Calculated properties

| formula | symmetry | method | result |
|---|---|---|---|
| rhombohedral ScNi3Al9 | #155 | r2SCAN | nearest neighbours (Ni–Al) 2.31 Å; nearest neighbours (Sc–Al) 2.91 Å |
| tetragonal ZrPd3Zn2 | #123 | r2SCAN | nearest neighbours (Pd–Zn) 2.63 Å; nearest neighbours (Zr–Pd) 2.91 Å |
| tetragonal Zr2VAl | #123 | r2SCAN | nearest neighbours (Zr–V) 2.90 Å; nearest neighbours (Zr–Al) 2.95 Å |
| tetragonal Hg2UCl5 | #139 | r2SCAN+rVV10 | nearest neighbours (U–Cl) 2.52 Å; nearest neighbours (Hg–Hg) 2.73 Å |
| triclinic C14H20CuN4O12Zn | #2 | r2SCAN+rVV10 | nearest neighbours (H–O) 0.98 Å; nearest neighbours (N–H) 1.02 Å; nearest neighbours (H–C) 1.09 Å; nearest neighbours (C–O) 1.24 Å; nearest neighbours (N–Cu) 2.01 Å; nearest neighbours (Zn–O) 2.05 Å |
| triclinic Ag2MnPuO6 | #2 | r2SCAN+U | nearest neighbours (Mn–O) 1.91 Å; nearest neighbours (Pu–O) 1.93 Å; nearest neighbours (Ag–O) 2.29 Å |
| CuMgMn3O8 | Cm | r2SCAN+U | nearest neighbours (Mn–O) 1.84 Å; nearest neighbours (Mg–O) 1.93 Å; nearest neighbours (Cu–O) 1.97 Å |
| orthorhombic La2In5Sn | #55 | r2SCAN | nearest neighbours (La–Sn) 3.31 Å; nearest neighbours (In–In) 3.33 Å |
| tetragonal Si2BP | #122 | r2SCAN | nearest neighbours (Si–B) 2.01 Å; nearest neighbours (Si–P) 2.29 Å |
| orthorhombic Y5AlGe5 | #63 | r2SCAN | nearest neighbours (Ge–Ge) 2.63 Å; nearest neighbours (Al–Ge) 2.70 Å; nearest neighbours (Y–Ge) 2.93 Å |
| hexagonal YScPt | #189 | r2SCAN | nearest neighbours (Sc–Pt) 2.67 Å; nearest neighbours (Y–Pt) 2.91 Å |
| CuAg2Au2Zn | Pmc21 | r2SCAN | nearest neighbours (Au–Zn) 2.59 Å; nearest neighbours (Cu–Au) 2.68 Å; nearest neighbours (Cu–Ag) 2.76 Å; nearest neighbours (Ag–Ag) 2.83 Å |
| monoclinic TiIrO4 | #7 | r2SCAN | nearest neighbours (Ti–O) 1.87 Å; nearest neighbours (Ir–O) 1.95 Å |
| CaGa | I4/mmm | r2SCAN | nearest neighbours (Ga–Ga) 2.72 Å; nearest neighbours (Ca–Ga) 3.15 Å |
| AuScAs2O7 | C2 | r2SCAN | nearest neighbours (As–O) 1.66 Å; nearest neighbours (Sc–O) 2.08 Å; nearest neighbours (Au–O) 2.14 Å |
| ScZrCu4Al2 | P4/mmm | r2SCAN | nearest neighbours (Cu–Al) 2.66 Å; nearest neighbours (Sc–Cu) 2.66 Å; nearest neighbours (Zr–Cu) 2.69 Å |